gas-phase conversion of BCl(OCH3)2 to B(OCH3)3 via protonolysis by CH3OH with release of HCl by PW6B95-D3(BJ)//ωB97X-D3(BJ) (remark: the same calculation in ωB97M-V missed its lab check on activation energies) => enthalpy barrier at 298 K with respect to the free reactants on the singlet potential energy surface 26.6 kJ mol⁻¹
insertion SiHCl3(g) + SiHCl(g) → SiHCl2SiHCl2(g) by PBE0-D3(BJ)//ωB97X-D3(BJ) (remark: the same calculation in ωB97M-V missed its lab check on activation energies) => enthalpy barrier at 298 K with respect to the free reactants on the singlet potential energy surface -14.6 kJ mol⁻¹